The band of the bend of OH bonded to Si (mixed with the Si-O stretch of OH bonded to Si; motion of the slab's own bonds; 5 modes per cell) at the reacting site after the step O-SiMe3* + BCl3 → O-BCl2* + SiMe3Cl (earlier: SiMe3(NMe2) binds at O-H and loses NMe2 as HNMe2) on α-cristobalite SiO2(101) with 4.9 single silanols per nm² (1.6 nm² cell) was studied in r2SCAN+rVV10 (remark: not checked against measurements; the product may have lower forms), where its infrared intensity (per cell, field normal to the surface) equals 410 km/mol.
An In atom (bonded to 3 C, and to 3 Cu of the surface) of intact adsorbed (3-dimethylaminopropyl)dimethylindium on bare Cu(111) slab (surface coverage 1.14 nm⁻²) was studied in PBEsol ΔSCF on r2SCAN+rVV10 geometries (remark: not checked against measurements; partly dissociated, with a bond stretched by over 18%; at best metastable, as a reacted form is lower), where its core-level In 3d5/2 binding-energy shift (relative to In bonded to 3 C and N in gaseous InMe2(dmp), after adding the adsorbate-free surface's work function) equals -1.14 eV.
Within PBEsol on HSE06 geometries, the chlorine-yttrium pair ($\mathrm{Cl_{O}}$–$\mathrm{Y_{Al}}$) in corundum (alumina) (charge +2, spin 1/2, about C1 symmetry, nucleus: Al with 5 O at 1.78 to 2.02 Å, 2.37 Å from the atom with the most spin) (remark: the isotropic part lacks core polarization) is found to have an isotropic ²⁷Al hyperfine coupling a of -8.55 MHz and an axial ²⁷Al hyperfine coupling b (A∥ = a + 2b) of 0.59 MHz.
The carbon-silicon pair ($\mathrm{C_{P}}$–$\mathrm{Si_{In}}$) in indium phosphide (InP) (charge 0, atom: In with 1 C at 2.30 Å and 3 P at 2.59 to 2.63 Å, 2.3 Å from the defect) was studied in HSE06 ΔSCF on r2SCAN geometries (remark: such values missed their lab check, which had only other elements; one k-point can split like atoms by about 0.3 eV), where its core-level In 3d binding-energy shift (relative to the perfect crystal) equals -0.04 eV.
Within r2SCAN ΔSCF on r2SCAN+rVV10 geometries, an O atom (in C6H5CoO; bonded to C) of the adsorbed product of the step CoCp(CO)2 → Co(C5H5)(CO)* + CO* on bare Pd(111) slab (surface coverage 0.95 nm⁻²) (remark: its lab check passed, but had no case like this; may be in another magnetic state; the product may have lower forms) is found to have a core-level O 1s binding energy (from the Fermi level, calibrated to one measured line) of 531.14 eV.
Within DD-r2SCAN, a titanium interstitial defect in α-quartz germanium dioxide (ground-state configuration along the migration path) (remark: not checked against measurements) is found to have a lowest principal value of the elastic dipole (positive if it expands the crystal) (charge +2, Fermi level at the valence band top) of 1.1 eV, a middle principal value of the elastic dipole (positive if it expands the crystal) (charge +2, Fermi level at the valence band top) of 5.7 eV and a highest principal value of the elastic dipole (positive if it expands the crystal) (charge +2, Fermi level at the valence band top) of 7.4 eV.
Within r2SCAN-D4/SMD//B3LYP-D4 with no outer waters, the ligand substitution [Ga(H$_{2}$O)$_{6}$]³⁺ + C$_{5}$H$_{8}$NO$_{2}$⁻ → [Ga(C$_{5}$H$_{8}$NO$_{2}$)(H$_{2}$O)$_{4}$]²⁺ + 2 H$_{2}$O in water (ligand, in any protonation state: L-prolinate) (remark: the same calculation in ωB97M-V/SMD missed its lab check; the method's mean absolute error on like measurements is 10.1 log units) is found to have a log10 of the binding constant at 25 °C of 21.5.
Within rev-vdW-DF2, the reaction Ni(PF3)4* → Ni(PF3)3* + PF3* on Al/Ni-terminated NiAl(110) precovered with 1.8 CH3CH(CH2)CH3 per nm² (1.64 nm² cell) (remark: this method missed its lab check on clean surfaces' barriers; only an estimate, as no saddle converged) is found to have an activation barrier from the adsorbed reactant of 1.45 eV, an energy of the transition state relative to the gas-phase reactant of 0.82 eV and an energy of the transition state less that on the clean surface, both relative to the gas of -0.03 eV.
An In atom (bonded to 6 O; 2.97 Å from the defect) at interstitial H (charge -1; as H on metal; nearest metals In at 1.8 Å, In at 1.9 Å, In at 3.0 Å, In at 3.1 Å and In at 3.1 Å) in a-InGaO (In:Ga = 3:1) was studied in HSE06 on r2SCAN geometries (remark: such values missed their lab check, which had only other elements; a learned potential made the glass; usually not the lowest form at this charge), where its quadrupole coupling C_Q of ¹¹⁵In equals 218 MHz.
Within HSE06 on r2SCAN geometries, an O atom (of a hydroxyl; neighbours Ga at 1.88 Å (which has 4 O), Ga at 1.89 Å (5 O); H at 1.043 Å; 1.04 Å from the defect) at interstitial H (charge +1; as a hydroxyl; nearest metals Ga at 2.3 Å, Ga at 2.6 Å, Ga at 2.8 Å, Ga at 2.8 Å and Ga at 2.8 Å) in a-InGaO (In:Ga = 1:5) (remark: such values missed their lab check; a learned potential made the glass) is found to have a quadrupole coupling C_Q of ¹⁷O of 5.01 MHz and a field-gradient asymmetry η of 0.43.
Within rev-vdW-DF2, Si$_{3}$H$_{8}$(ads) → SiH$_{3}$SiH$_{2}$SiH$_{2}$(ads) + H(ads) on Si-terminated TaSi$_{2}$(10$\bar{1}$2), CH$_{3}$O-precovered at 7.9 nm⁻² (1.53 nm² surface supercell) (remark: the layer has a lower arrangement that the search missed; the surface itself rearranges; counts from the reactant's rearranged layer; the top may be too high, as its layer is in a higher form than the reactant's; the search may have missed a lower arrangement of the layer; may include a further rebuilding of the surface; getting through the layer probably has a higher barrier) is found to have a Si-H distance in the transition state (breaking bond) of 2.06 Å, a magnitude of the transition state's imaginary frequency (rigid slab) of 445 cm-1, a net Bader charge on the adsorbate in the transition state of -0.72 e and a zero-point correction to the forward barrier of -0.04 eV.
Within r2SCAN+rVV10, the clean Au(111) surface after uptake of 4.6 F atoms/nm² (surface unit cell of 0.87 nm²) (remark: this method missed its lab check on level shifts) is found to have a work function of 6.54 eV and a change in work function from the unmodified surface of 1.27 eV.